Crystal & Symmetry & Functional & S-site bond length averaged over the 4 nearest neighbours [Å] \\
\hline
monoclinic CuSbS$_{2}$O$_{8}$ & Pm & PBEsol & 1.498 \\